Simulation summary

crystal & system & method & remark & result \\
\hline
a bilayer of WSiGeN4 (N-Si-N-W-N-Ge-N from the bottom) with its upper layer shifted 5/6 of the cell's long diagonal from AbBcBbA AbBcBbA stacking & sites lettered from the bottom, anions in capitals, AbBcBbA BcCaCcB is at 1/3 & r2SCAN+rVV10 & not checked against measurements & E$_{rel}$ vs. AbBcBbA BcCaCcB stacking 40.97 meV per unit cell; perpendicular distance between facing atomic planes of neighbouring layers 3.198 Å; dipole potential step (upper vacuum relative to lower vacuum) -1026.1 mV \\
parallel bilayer of MoSi$_2$N$_4$ midway between AbBcBbA BcCaCcB and AbBcBbA CaAbAaC stacking & under -2% biaxial strain, stacking listed bottom to top, anions in uppercase & optB86b-vdW & not checked against measurements & E$_{rel}$ vs. AbBcBbA BcCaCcB stacking 9.79 meV per unit cell; perpendicular distance between facing atomic planes of neighbouring layers 3.062 Å \\